DFT results

a-SiO2 terminated by OH at an areal density of 4.1 nm⁻², band of the O-H stretch of OH bonded to Si (one mode per cell) at the reacting site after the step O-H* + O-SiMe2(NMe2)* → (O)2SiMe2* + HNMe2 (earlier: SiMe2(NMe2)2 binds at O-H and loses NMe2 as HNMe2), in-plane cell area of 1.5 nm²; PBEsol (remark: not checked against measurements; one small patch, and a learned potential made the glass; the product may have lower forms); infrared intensity (per cell, field normal to the surface): 52 km/mol
otherwise H-terminated Si(001)-2×1, band of the symmetric C-H stretch of CH3 bonded to Ge (one mode per cell) at the reacting site after the step SiH3CH3(g) → SiH3* + CH3* (at neighbouring atoms of two dimers in one row (bare Ge and bare Ge)), in-plane cell area of 2.4 nm²; PBEsol (remark: not checked against measurements; the product may have lower forms; rough, from few k-points); infrared intensity (per cell, summed over both in-plane directions): 0.3 km/mol
diamond(100)-(2×1), with one H on each dimer atom, band of the C-H stretch of CH bonded to three C (mixed with the motion of the slab's own bonds; 16 modes per cell), 1.0 nm² cell; rev-vdW-DF2 (remark: not checked against measurements); infrared intensity (per cell, field normal to the surface): 150 km/mol
otherwise hydrogen-covered germanium (110) face, band of the twist of SiH2 bonded to C and Ge (mixed with the rock of CH3 bonded to Si; one mode per cell) at the reacting site after the step SiH3CH3(g) → SiH2CH3* + H* (at two bonded surface atoms (bare Ge and bare Ge)), in-plane cell area of 1.4 nm²; PBEsol (remark: not checked against measurements; the product may have lower forms); infrared intensity (per cell, field normal to the surface): 0.3 km/mol
hydroxylated monoclinic HfO2(-111), with 2.3 terminal OH and 2.3 bridging OH per nm², band of the O-H stretch of hydrogen-bonded OH bonded to two Hf (one mode per cell) at the reacting site after the step OH* + EtSH → SEt* + H2O, 1.3 nm² cell; r2SCAN+rVV10 (remark: not checked against measurements; the product may have lower forms); infrared intensity (per cell, field normal to the surface): 21 km/mol
W(110), with half a layer of O in threefold hollows (2×1), band of the antisymmetric W-O stretch of O bonded to three W (the higher in wavenumber of 2 such; 8 modes per cell), in-plane cell area of 1.1 nm²; rev-vdW-DF2 (remark: not checked against measurements); infrared intensity (per cell, field normal to the surface): 0.9 km/mol
β-Si3N4(0001) with 6.0 NH2 and 6.0 NH per nm², band of the antisymmetric N-H stretch of NH2 bonded to Hf and Si (mixed with the N-H stretch of weakly hydrogen-bonded NH bonded to two Si; one mode per cell) at the reacting site after the step N-H* + Hf(NEtMe)4 → N-Hf(NEtMe)3* + HNEtMe, 1.5 nm² cell; rev-vdW-DF2 (remark: not checked against measurements; the product may have lower forms); infrared intensity (per cell, field normal to the surface): 4.7 km/mol
NH2/H-terminated AlN(10-10) (one NH2 on each surface Al, one H on each surface N), band of the rock of NH2 bonded to Al (mixed with the Al-N stretch of NH2 bonded to Al; motion of the slab's own bonds; 7 modes per cell) at the reacting site before the step N-H* + HfCl4 → N-HfCl3* + HCl, in-plane cell area of 0.9 nm²; rev-vdW-DF2 (remark: not checked against measurements); infrared intensity (per cell, field normal to the surface): 69 km/mol
hydroxylated (0001) face of wurtzite-phase ZnO with bridging OH at an areal density of 5.6 nm⁻², band of the O-H stretch of OH bonded to three Zn (2 modes per cell) at the reacting site before the step O-H* + SiMe3(NMe2) → O-SiMe3* + HNMe2, in-plane cell area of 1.1 nm²; r2SCAN+rVV10 (remark: not checked against measurements; the slab has an unscreened polarization field); infrared intensity (per cell, field normal to the surface): 3.4 km/mol
hydroxyl-terminated α-Al2O3(0001) (15.3 μ-OH/nm²), band of the O-H stretch of hydrogen-bonded OH bonded to two Al and Hf (2 modes per cell) at the reacting site before the step O-HfCl3* + H2O → O-HfCl2(OH)* + HCl (earlier: HfCl4 binds at O-H and loses Cl as HCl), in-plane cell area of 1.4 nm²; PBEsol (remark: not checked against measurements; rough, from few k-points); infrared intensity (per cell, summed over both in-plane directions): 2200 km/mol
H-covered In0.5Ga0.5P(001)-2×2, band of the scissor of PH2 bonded to P (one mode per cell) at the reacting site after the step PH3(g) + H* → PH2* + H2(g) (at a surface P atom; with one H on each dimer), in-plane cell area of 1.3 nm²; PBEsol (remark: not checked against measurements; the product may have lower forms); infrared intensity (per cell, field normal to the surface): 5.1 km/mol